First-principles data

Within r²SCAN ΔSCF on HSE06 geometries, an O atom (bonded to 1 Si at 1.68 Å and 2 Al at 1.89 to 1.91 Å; 2.6 Å from the defect's centre; 0.2 Å into the amorphous SiO2 from the interface) at an O vacancy with added H (charge +1; 1.1 Å into the amorphous Al2O3 from the interface) in a stack of all-amorphous Al$_{2}$O$_{3}$-on-SiO$_{2}$ stack (remark: atoms' shifts narrowly missed their lab check; one small model of the interface) is found to have a core-level O 1s binding-energy shift (relative to the same atom without the defect) of 1.00 eV. A Be dopant on a Hf site in m-hafnium oxide (charge -1, spin 1/2, about C1 symmetry, nucleus: O with 3 Hf at 2.11 to 2.24 Å and 1 O at 2.19 Å, with the most spin) was studied in HSE (remark: this charge is never the stable one), where its isotropic ¹⁷O hyperfine coupling a equals -38.6 MHz, its axial ¹⁷O hyperfine coupling b (A∥ = a + 2b) equals -104 MHz, its quadrupole coupling eQVzz/h of ¹⁷O equals -10.8 MHz, its field-gradient asymmetry η equals 0.09, its net spin on the atom (in its Voronoi cell) equals 0.662 electrons and its net s spin on the atom (in its PAW sphere) equals 0.010 electrons. Within HSE, a Sc dopant on a Si site in sinoite (disilicon dinitride oxide) (charge +1, spin 1, about C1 symmetry, nucleus: Si with 1 O at 1.61 Å and 3 N at 1.70 to 1.73 Å, 3.36 Å from the atom with the most spin) is found to have a net spin on the atom (in its Voronoi cell) of -0.003 electrons, a net s spin on the atom (in its PAW sphere) of -0.003 electrons, a net p spin on the atom (in its PAW sphere) of -0.009 electrons and a net d spin on the atom (in its PAW sphere) of 0.003 electrons. Within rev-vdW-DF2, the reaction SiH3CH3* → CH3* + SiH3* on Co/Si-terminated CoSi(100) precovered with 1.9 (EtCp) per nm² (slab cell with a surface area of 1.56 nm²) (remark: this method missed its lab check on clean surfaces' barriers) is found to have a reverse activation barrier from the separately adsorbed products of 1.11 eV and an energy of the transition state relative to the gas-phase reactant of -0.22 eV. A defect pair of an Y dopant on an Al site and a Hf dopant on an Al site in wurtzite aluminum nitride (space group P6$_{3}$mc) (charge-state-specific ground-state geometry) was studied in DD-r²SCAN (remark: its two charges lie on unlike sites or axes; not checked against measurements), where its transition level above valence band (0/-1) equals 5.70 eV, its pressure coefficient of the transition level's height above the valence band (0/-1) equals 4 meV/GPa and its pressure coefficient of the transition level's depth below the conduction band (0/-1) equals 40 meV/GPa. Within LAK on r²SCAN geometries, an O atom (neighbours Ga at 1.81 Å (which has 4 O), Ga at 1.92 Å (5 O), Ga at 2.09 Å (4 O); 2.53 Å from the defect) at an O vacancy with one H 3.0 Å away (charge -1; as H on metal; the missing O was bonded to 3 Ga; the metals nearest to the vacant site are Ga at 1.0 Å, Ga at 1.8 Å, Ga at 2.5 Å, Ga at 3.0 Å and Ga at 3.2 Å) in amorphous-phase Ga$_{2}$O$_{3}$ (remark: such values missed their lab check; a learned potential made the glass; metals trap two of the electrons; includes a lasting rearrangement of the glass) is found to have a quadrupole coupling C_Q of ¹⁷O of -4.04 MHz and a field-gradient asymmetry η of 0.63. the reaction Si3H8* → SiH3SiH2* + SiH3* on Si-terminated NbSi2(10-12) precovered with 13.7 Si per nm² (1.53 nm² cell) was studied in harmonic transition-state theory on r²SCAN+rVV10//rev-vdW-DF2 (remark: the same calculation in rev-vdW-DF2 missed its lab check on clean surfaces' barriers; the layer has a lower arrangement that the search missed), where its log10 of the forward rate constant in s⁻¹ (200 °C) equals 3.4, its log10 of the forward rate constant in s⁻¹ (300 °C) equals 4.9, its log10 of the forward rate constant in s⁻¹ (400 °C) equals 6.0, its log10 of the backward rate constant in s⁻¹ (300 °C, per site at unit coverages) equals -5.9 and its log10 of the reaction probability per collision from the gas (300 °C) equals -6.9. Within HSE, Ca on Zr's site next to Ta on Zr's site in monoclinic ZrO2 (space group P21/c) (charge -2, spin 1/2, about C1 symmetry, nucleus: Zr with 7 O at 1.98 to 2.34 Å, 3.9 Å from the atom with the most spin) (remark: not checked against measurements) is found to have a quadrupole coupling eQVzz/h of ⁹¹Zr of -33.5 MHz and a field-gradient asymmetry η of 0.37. Within r²SCAN, an In atom (bonded to 5 O; 3.08 Å from the defect) at an O vacancy holding two H (charge 0; as two H on metals; the missing O was bonded to 2 In and 1 Ga; nearest metals Ga at 1.9 Å, Ga at 2.7 Å, In at 2.9 Å, Ga at 3.2 Å and In at 3.3 Å) in amorphous In-Ga oxide (In:Ga = 1:2) (remark: not checked against measurements; a learned potential made the glass; with the core hole its sign may differ) is found to have an initial-state In 1s binding-energy shift (relative to its element's mean in the defect-free film) of 0.01 eV and an initial-state In 1s binding-energy shift (relative to the same atom without the defect) of 0.19 eV. Within r²SCAN, an O atom (bonded to 1 In and 3 Zn; 2.94 Å from the defect) at interstitial H (charge -1; as H on metal; nearest metals Ga at 1.7 Å, In at 1.9 Å, Zn at 2.8 Å, Zn at 2.9 Å and Zn at 3.2 Å) in amorphous In-Ga-Zn-O (In:Ga:Zn = 1:1:2) (remark: not checked against measurements; a learned potential made the glass; usually not the lowest form at this charge; without the cell's charged background, about 0.2 eV higher per unit of positive charge; with the core hole its sign may differ) is found to have an initial-state O 1s binding-energy shift (relative to its element's mean in the defect-free film) of -0.14 eV and an initial-state O 1s binding-energy shift (relative to the same atom without the defect) of -0.25 eV. A Ga atom (bonded to 5 O; 3.29 Å from the defect) at interstitial H (charge -1; as H on metal; nearest metals In at 1.9 Å, Ga at 1.9 Å, Zn at 2.0 Å, Ga at 3.1 Å and Ga at 3.3 Å) in amorphous In-Ga-Zn-O (In:Ga:Zn = 1:3:2) was studied in HSE06 on r²SCAN geometries (remark: such values missed their lab check; a learned potential made the glass; usually not the lowest form at this charge), where its quadrupole coupling C_Q of ⁷¹Ga equals 21.3 MHz. Within PBEsol on r²SCAN+rVV10 geometries, a ferroelectric o-phase (Pca21) Hf$_{0.5}$Zr$_{0.5}$O$_{2}$ (001) layer between two grounded Mo (110) contacts (8 cation planes thick, ordered alloy, bcc Mo strained to fit the film, abrupt single-domain model, polarization counted from cubic fluorite, with Hf in place of all the outermost cations at its top interface, polarized toward the top interface) (remark: not checked against measurements) is found to have a shift of the top interface's electron barrier from the stoichiometric interface's of 0.03 eV.